Calculated properties

2H-WS2 (P63/mmc), C-for-S substitution, 2H polytype, at the measured lattice, charge -2, atom: W with 1 C at 2.03 Å and 5 S at 2.41 to 2.43 Å, 2.0 Å from the defect | DFT-r2SCAN | net Bader charge on W in the ground state 1.45 e | change in W Bader charge relative to the perfect crystal 0.07 e
adsorbate-free W(110), surface W atom (bonded to 10 W, and to 2 C and Mo of the adsorbate; 0.1 Å above the adsorbate-free surface's top heavy atom) beside reacted Mo(CO)6 (split into C5MoO5 (on W) and CO (on W)), coverage 0.88 per nm² | r2SCAN on r2SCAN+rVV10 geometries (remark: other products may be lower) | net Bader charge of the tungsten atom in the ground state 0.42 e | Bader charge on W in the core-hole state, including the charge of the hole -0.16 e